Task: estimate the DD-RSH-CAM result for Mg on B's site in zinc-blende BP [F-43m].
Answer: shortest Mg–P separation, defect charge +1 2.26 Å, displacement of Mg from the lattice site in charge state +1 0.16 Å, shortest Mg–P separation, defect charge 0 2.25 Å, displacement of Mg from the lattice site in charge state 0 0.06 Å, shortest Mg–P separation, defect charge -1 2.23 Å and displacement of Mg from the lattice site in charge state -1 0.02 Å